DFT results

- Mn$_{5}$O$_{8}$ in C2/m, #12, temperature: 300 K: r²SCAN+U κ$_{lat}$ 14 W/m·K, k$_{L}$ (no isotope scattering) 14 W/m·K, κ$_{L}$ at 100 nm grain size 8.2 W/m·K, lattice thermal diffusivity (D$_{lat}$) 4.8 mm²/s, C$_{V}$ 2.88 MJ/(m³ K), heat-capacity-weighted mean anharmonic linewidth relative to frequency (%) 1.0